compound; space group; system; functional; 2-atom average of the La net atomic charge (Bader) at 3.1 Å from the defect center [e]; Bader charge of one O atom 3.3 Å from the defect center [e]; partial charge q from Bader analysis of one O atom 3.4 Å away from the defect center, the lower in signed value of 2 types there [e]; O QTAIM charge (single atom, 3.4 Å from the defect centre, higher-valued of 2 site types there) [e]; Bader charge of one La atom 3.4 Å from the defect center [e]; Bader charge of one La atom 3.6 Å from the defect center [e]
hexagonal La2O3; P-3m1; Y on La's site next to interstitial O, charge 0, on the O site with 6 La at 2.73 Å; r2SCAN; 2.10; -1.39; -1.44; -1.36; 2.10; 2.10